First-principles data

Compound & Symmetry & System & Method & Remark & Result \\
\hline
Ni5Sn & Cmmm & - & PBEsol & - & lattice constant a 3.655 Å; length of lattice vector b 10.62 Å; lattice parameter c 3.626 Å; crystal density 9.730 g/cm^3; mean nearest-neighbour (NN) spacing 2.478 Å; minimum distance between any two atoms 2.430 Å \\
alpha-BiLi & - & $\mathrm{Sb_{Bi}}$, 1 in 16 & AM05 & - & near-Fermi-level density of states (DOS, window half-width ≈ 0.4 eV) 0.335 states/eV per atom \\
(11-20)-oriented NiSn surface & P6$_{3}$/mmc & 13.7 Å film & r2SCAN-L & - & near-Fermi-level density of states (DOS, window half-width ≈ 0.2 eV) 0.562 states/eV per atom \\
AlAsInP & P1 & neutral $\mathrm{V_{P}}$ (next to 3 Al and 1 In), 32-atom cell & rSCAN & - & cell spin magnetic moment 1 Bohr magnetons; largest atomic spin magnetic moment 0.098 Bohr magnetons \\
BaO$_{9}$Sr$_{2}$Ti$_{3}$ & P4/mmm & - & r2SCAN & - & lattice constant a 3.942 Å; lattice parameter c 11.82 Å \\
MoRh$_{2}$Ti$_{3}$ & P-3m1 & - & PET-OMat-S (machine-learned potential) & - & average volume per atom 15 A^3/atom \\
(111)-oriented In$_{2}$Rh surface & Fm-3m & 10.9 Å film & r2SCAN & - & E$_{vac}$ − E$_{F}$ 4.1 eV \\
(10-10)-oriented Al$_{4}$NiPt$_{2}$ surface & R-3m & 6.0 Å film & vdW-DF3-opt2 & - & E$_{vac}$ − E$_{F}$ 4.5 eV \\
(100)-oriented AsGdOZn surface & P4/nmm & 3.9 Å film & HSE06 & - & largest atomic spin magnetic moment 6.854 Bohr magnetons \\
Sc3GaAl2N6 & P3m1 & P substituting for N (site 6 of 6), 1 in 18 & PBE0 & - & calculated widest band gap in the vicinity of the Fermi level 4.309 eV; calculated energy gap between occupied and unoccupied states 4.309 eV \\
Au$_{3}$BiCa$_{4}$ & R-3m & - & SOGGA & - & formation enthalpy -0.7 eV atom⁻¹ \\
Co$_{4}$TaW & P-3m1 & - & SevenNet-l3i5 (machine-learned potential) & - & formation enthalpy -0.2 eV atom⁻¹ \\
TiCr2 & Fd-3m & Sb substituting for Ti, 25% Sb & r2SCAN+SOC & - & near-Fermi-level density of states (DOS, window half-width ≈ 0.4 eV) 0.619 states/eV per atom \\
C$_{6}$Ti$_{5}$Zr & P4/mmm & neutral $\mathrm{V_{C}}$ (site 3 of 4), 48-atom cell & HSE06 & - & near-Fermi-level density of states (DOS, window half-width ≈ 0.4 eV) 0.128 states/eV per atom \\
technetium trichloride & R-3m & $\mathrm{Ru_{Tc}}$, 1 in 6 & rVV10 & - & substitution energy 1.0 eV \\
(001)-oriented cesium bromodiiodide surface & Pnma & 4.8 Å film & TASK & - & ionisation energy 6.4 eV \\
Bi$_{2}$Cs$_{3}$Rb$_{3}$ & - & slab cut parallel to the (11-20) plane, about 10 Å thick & PBEsol & doubtful & E$_{vac}$ − E$_{F}$ 2.4 eV \\
As$_{2}$SeTe$_{2}$ & R-3m & isolated sheet, 3 layers & HSE06+D3 & - & mean nearest-neighbour (NN) spacing 2.781 Å; separation of the outermost nuclei along the surface normal 26.15 Å; average spacing between adjacent layers 9.811 Å \\
(001)-oriented BeBr$_{3}$Tl surface & C2/m & 10.8 Å film & PBEsol & - & ionisation energy 6.5 eV \\
InGa3PSb3 & Amm2 & As substituting for Sb (next to 3 Ga and 1 In), 1 in 12 & HISS & - & calculated widest band gap in the vicinity of the Fermi level 0.991 eV; calculated energy gap between occupied and unoccupied states 0.991 eV \\
Sc2CoPt3Si4 & P-4m2 & Ga substituting for Si (site 3 of 3), 1 in 16 & PET-MAD-S 1.6 (machine-learned potential) & - & substitution energy 0.7 eV \\
(001)-oriented InNY$_{2}$ surface & Cmcm & 9.6 Å film & r2SCAN+D3(BJ) & - & near-Fermi-level density of states (DOS, window half-width ≈ 0.2 eV) 0.541 states/eV per atom \\
cadmium stannate & Pbam & $\mathrm{C_{O}}$ (5-fold site), 1 in 16 & r2SCAN & doubtful & largest atomic spin magnetic moment 1.009 Bohr magnetons \\
YRu2Zn2C & P4/mmm & neutral Zn interstitial, 24-atom cell & optB88-vdW & - & near-Fermi-level density of states (DOS, window half-width ≈ 0.4 eV) 0.404 states/eV per atom \\
(010)-oriented gadolinium niobate surface & C2/c & 16.5 Å film & PBEsol & - & surface energy 1.2 J m-2 \\
GdKTe$_{2}$ & R-3m & - & HSE12 & - & total magnetic moment per atom 1.8 μB/atom \\
(100)-oriented potassium manganese fluoride surface & P2$_{1}$/m & 8.8 Å film & HSE06 & not the ground state & ionisation energy 5.5 eV \\
Ni$_{2}$PdSn$_{4}$ & R-3m & - & GAM & doubtful: it includes the strain energy of another functional's geometry & formation enthalpy -0.2 eV atom⁻¹ \\
BaCuGa2 & Cmcm & (001) surface, 7.1 Å film & HSE06 & - & near-Fermi-level density of states (DOS, window half-width ≈ 0.2 eV) 0.674 states/eV per atom \\
Al$_{3}$CoIrNi & Amm2 & - & PBEsol & - & average volume per atom 12 A^3/atom \\
Nb$_{10}$Si$_{7}$ & P-31m & neutral $\mathrm{V_{Nb}}$ (site 2 of 3), 34-atom cell, Nb-rich & PBEsol & - & formation enthalpy 2.5 eV \\
As3 Cs1 Zn4 & No. 123 & Rb_Cs center, substitution level 1/4 & HSE06 & - & calculated widest band gap in the vicinity of the Fermi level 0.636 eV; calculated energy gap between occupied and unoccupied states 0.636 eV \\